First-principles data

Within MACE-MPA-0 (machine-learned potential), rock-salt SiC is found to have a structural energy difference relative to the R3m form of 766.0 meV atom⁻¹.